Simulation summary

rev-vdW-DF2+SOC predicts that CoNiCl₆ in P3̄1m has a magnetic moment of 0.1 Bohr magnetons per atom.
HSE predicts that cubic iron(II,III) oxide ([110]–[001] shear strain: +3%) has a magnetic moment of 0.6 Bohr magnetons per atom. In experiments on unstrained Fe3O4 (magnetite, Fd-3m), the saturation moment per atom is 0.586 μB (0 K).
mBEEF predicts that manganese distannide in I4/mcm (biaxial ε∥ = -1.2%, (110) plane) has a magnetic moment of 1.1 Bohr magnetons per atom.
r²SCAN50 predicts that MnZnF₄ in P1̄ (remark: not the ground state) has a magnetic moment of 0.8 Bohr magnetons per atom.
HISS gives CaFeCl₅ in C2/c (remark: not the ground state) a magnetic moment of 0.7 Bohr magnetons per atom.
PBEsol+SOC predicts that MnAl2Ge in Cmcm (spins alternating (100) planes) has a magnetic moment of 0.0 Bohr magnetons per atom.
GGA-PBEsol predicts that MnCoZn₂ in I4/mmm has a magnetic moment of 1.1 Bohr magnetons per atom.
r²SCAN predicts that Fe₄CoIn₂ in R3̄m (ε_[0001] = -1.5%, uniaxial) has a magnetic moment of 1.6 Bohr magnetons per atom.